DFT results

| Formula | Symmetry | Functional | Remark | V/N [Å³ per atom] |
|---|---|---|---|---|
| cubic Cu3SO4F | P-43m | GGA-PBEsol | - | 10.9 |
| orthorhombic Ni3AgCuGa3 | Pmm2 | TM | doubtful: the cell isn't fully relaxed | 12.8 |